Simulation summary

| compound | symmetry | case | theory | remark | result |
|---|---|---|---|---|---|
| (Zn, Hf) co-doped layered hexagonal GaN with 25% Zn and 25% Hf on the cation sites, layers held flat | - | zero external stress, random alloy modelled by one Ga₂₄Zn₁₂Hf₁₂N₄₈ SQS | r2SCAN+rVV10 | not checked against measurements | cell length a 3.445 Å; lattice constant c 4.642 Å |
| amorphous InGaZnO4 of low density (5.24 g/cm³) | - | O atom (bonded to 2 In and 1 Ga at 1.97 to 2.08 Å), defect-free, quenched sample 6 | r2SCAN with semicore states | such values missed their lab check; a learned potential made the glass | ¹⁷O quadrupolar coupling constant C_Q 4.81 MHz |
| an O vacancy near the interface of SiO2 on Si3N4 | - | 2.6 Å into the amorphous SiO2 from interface 2, at a site bonded to 2 Si, Fermi level at the VBM of amorphous Si3N4, against O2 molecules | HISS | one site in one model; not checked against measurements | formation energy (q = +1) 4.47 eV; formation energy (q = 0) 5.04 eV |
| amorphous In-Ga-Zn-O (In:Ga:Zn = 3:1:2) | - | In atom (neighbours O at 2.07, 2.08, 2.16, 2.41 and 2.61 Å; H at 1.92 Å; nearest metal Zn at 3.24 Å; 1.92 Å from the defect) at an O vacancy holding one H (charge +1; as H on metal; the missing O was bonded to 3 In; nearest metals In at 2.0 Å, In at 2.0 Å, In at 2.2 Å, Ga at 3.5 Å and Zn at 3.7 Å) | LAK on r2SCAN geometries | such values missed their lab check, which had only other elements; a learned potential made the glass; the sign means little, as η is near 1 | QCC C_Q for In-115 -136 MHz; quadrupolar asymmetry parameter η_Q 0.90 |
| Ruddlesden-Popper Sr₃Ti₂O₇ with 1 Al_Ti + 1 Nb_Ti in a supercell of 2 formula units | - | lowest arrangement found, stress-free, space group Amm2 | r2SCAN+rVV10 | not checked against measurements | mean bond distance around Sr 2.689 Å; shortest bond distance involving strontium 2.457 Å; ECoN(Sr) 9.8; largest Sr displacement magnitude u_max from ideal positions 0.07 Å; mean bond distance around Ti 1.947 Å; shortest bond distance involving titanium 1.908 Å |
| CH₂C(C)NCHC* → CHC(C)NCHC* + H* on Ni(111) | - | - | harmonic transition-state theory on RPBE//rev-vdW-DF2 | - | base-10 logarithm of the forward reaction rate constant in s⁻¹ at 200 °C 6.5; base-10 logarithm of the forward reaction rate constant in s⁻¹ at 300 °C 7.7; base-10 logarithm of the forward reaction rate constant in s⁻¹ at 400 °C 8.6; log10 of the reverse rate coefficient in s⁻¹ per surface site at 300 °C, for unit coverages of the reacting species 8.4 |
| amorphous SiO₂ surface at a coverage of 4.1 OH per nm² | - | O atom (in ClHHfO; bonded to H and Hf) of the adsorbed product of the step (O)2HfCl2* + H2O → (O)2HfCl(OH)* + HCl (earlier: HfCl4 binds at O-H and loses Cl as HCl, then the grafted group loses Cl as HCl to another O-H), θ = 0.69 nm⁻² | HSE06 ΔSCF on r2SCAN+rVV10 geometries | not checked against measurements; one small patch, and a learned potential made the glass; the surface is metastable, as it has a lower form; the product may have lower forms | XPS chemical shift of O 1s vs. O bonded to 2 H in H₂O(g) -1.98 eV |
| Ni₅Al₃ | Cmmm | off-stoichiometric with 0.2 at% extra Al, axes chosen so that a < b | RPBE + transition-state theory with r2SCAN vibrations | the same calculation in r2SCAN missed its lab check on diffusion in compounds; a lower path may exist | Arrhenius activation energy of the c-axis mass-transport diffusion coefficient of Al (not the tracer coefficient) at 300 °C 2.60 eV; log10 D_Al (cm²/s) at 100 °C, ∥ c, net transport, not tracer -35.9; log10 D_Al (cm²/s) at 300 °C, ∥ c, net transport, not tracer -24.3; log10 D_Al (cm²/s) at 400 °C, ∥ c, net transport, not tracer -20.8 |
| LiNbO₃ | R3c | LiNbO₃-type crystal, [10-1-1] tensile test, cell otherwise free to relax | DFT (r2SCAN) | - | bond distance r_Nb–O (bond with the largest elongation, ε_tensile = 10%) 2.545 Å; bond distance r_Nb–O (bond with the largest elongation, ε_tensile = 11.2%) 2.598 Å; bond distance r_Nb–O (bond with the largest elongation, ε_tensile = 12.5%) 2.650 Å |
| Ta–Bi pair (neutral atoms, isolated) | - | energies in the center-of-mass system, collision at zero impact parameter, lowest state found | scalar-relativistic LDA | not checked against measurements; lacks spin-orbit coupling, which matters here | distance of closest approach at 1 eV 1.999 Å; distance of closest approach at 3 eV 1.934 Å; distance of closest approach at 10 eV 1.788 Å; distance of closest approach at 30 eV 1.572 Å; distance of closest approach at 100 eV 1.291 Å |
| dissociation of adsorbed CH₃CC into adsorbed CH₂CC and H on the Al/Ni-terminated NiAl(110) surface | - | - | harmonic transition-state theory on optB88-vdW//rev-vdW-DF2 | the same calculation in rev-vdW-DF2 missed its lab check on barriers | base-10 logarithm of the forward reaction rate constant in s⁻¹ at 200 °C -1.2; base-10 logarithm of the forward reaction rate constant in s⁻¹ at 300 °C 1.1; base-10 logarithm of the forward reaction rate constant in s⁻¹ at 400 °C 2.8; log10 of the reverse rate coefficient in s⁻¹ per surface site at 300 °C, for unit coverages of the reacting species 5.9 |
| single Re adatom at an A-type step on Re(0001) | - | - | RPBE | the same calculation in r2SCAN+rVV10 missed its lab check on barriers | hopping activation energy on the upper side of the step, on the terrace 0.607 eV; activation energy for adatom hopping along the foot of the step 1.069 eV; descent saddle-point energy for the hop mechanism, relative to the upper-edge adsorption site 1.381 eV; excess energy of the hop-down transition state over the terrace-hop transition state 0.704 eV; step-descent barrier by exchange, from the upper step edge 0.869 eV; Ehrlich–Schwoebel barrier for exchange (step-descent saddle energy minus terrace saddle energy) 0.192 eV |